Simulation summary

DFT-r2SCAN run on Mn3IrGe in P213 (remark: the magnetic order is undecided) finished: magnetic moment = 0.70 μB per atom
DFT-r2SCAN run on Mn₆Fe₇ in #12 finished: magnetic moment = 0.00 μB per atom
DFT-r2SCAN run on BaPO₃F in #14 finished: magnetic moment = 0.00 μB per atom
r²SCAN+rVV10 run on ZrAsS in #129 finished: magnetic moment = 0.00 μB per atom